Computed values

When a Ga atom (bonded to 5 O; 3.64 Å from the defect) (the lower in shift of 2 such) at interstitial H (charge +1; as a hydroxyl; nearest metals Ga at 2.4 Å, Ga at 2.4 Å, Ga at 2.8 Å, Zn at 2.9 Å and Ga at 3.0 Å) in amorphous In-Ga-Zn oxide (In:Ga:Zn = 1:4:1) is calculated with r²SCAN (remark: not checked against measurements; a learned potential made the glass; without the cell's charged background, about 0.2 eV higher per unit of positive charge; with the core hole its sign may differ), the initial-state gallium 1s core-electron binding energy minus its mean value in the film without defects is -0.50 eV and the change in the atom's initial-state Ga 1s binding energy on introducing the defect is -0.07 eV.

When a Ga atom (with a share of the trapped electrons; neighbours O at 1.84, 1.91 and 2.28 Å; nearest metal Zn at 2.36 Å; 3.2 Å from the defect) at interstitial H (charge -1; as a hydroxyl; nearest metals Ga at 2.4 Å, Zn at 2.5 Å, Zn at 2.6 Å, Zn at 2.6 Å and Ga at 2.7 Å) in a-GaZnO (Ga:Zn = 2:1) is calculated with r²SCAN (remark: not checked against measurements; a learned potential made the glass; metals trap two of the electrons; includes a lasting rearrangement of the glass; without the cell's charged background, about 0.2 eV higher per unit of positive charge; with the core hole its sign may differ), the initial-state gallium 1s core-electron binding energy minus its mean value in the film without defects is 0.04 eV and the change in the atom's initial-state Ga 1s binding energy on introducing the defect is -0.31 eV.

When a Ga atom (bonded to 4 O; 3.18 Å from the defect) at an O vacancy holding one H (charge +1; as H on metal; the missing O was bonded to 1 Ga and 3 Zn; nearest metals Ga at 1.8 Å, Zn at 2.1 Å, Zn at 2.6 Å, Zn at 2.8 Å and Ga at 3.2 Å) in amorphous Ga-Zn oxide (Ga:Zn = 1:5) is calculated with r²SCAN (remark: not checked against measurements; a learned potential made the glass; without the cell's charged background, about 0.2 eV higher per unit of positive charge; with the core hole its sign may differ), the initial-state gallium 1s core-electron binding energy minus its mean value in the film without defects is -0.03 eV and the change in the atom's initial-state Ga 1s binding energy on introducing the defect is 0.27 eV.

We ran r²SCAN on a Ga atom (bonded to 4 O; 3.77 Å from the defect) at interstitial H (charge -1; as a hydroxyl; nearest metals Ga at 2.4 Å, Ga at 2.6 Å, Zn at 2.7 Å, Ga at 3.0 Å and Ga at 3.2 Å) in a-GaZnO (Ga:Zn = 5:1) (remark: not checked against measurements; a learned potential made the glass; metals trap two of the electrons; includes a lasting rearrangement of the glass; without the cell's charged background, about 0.2 eV higher per unit of positive charge; with the core hole its sign may differ) and found that its initial-state gallium 1s core-electron binding energy minus its mean value in the film without defects is -0.32 eV and its change in the atom's initial-state Ga 1s binding energy on introducing the defect is 0.08 eV.